{"compound": "CuAl8", "space_group": "I4/mmm", "system": "+1% isotropic strain within the (001) plane", "method": "HSE06", "volume [A^3/atom]": 16.0}
{"compound": "NaLaNiCuAs2", "space_group": "P-6m2", "method": "r2SCAN", "volume [A^3/atom]": 20.3}
{"compound": "CoRh4Ni2Cu", "space_group": "P4mm", "method": "r2SCAN", "remark": "doubtful", "volume [A^3/atom]": 12.6}
{"compound": "Ir6LiAl5", "space_group": "Cmmm", "method": "r2SCAN", "volume [A^3/atom]": 13.2}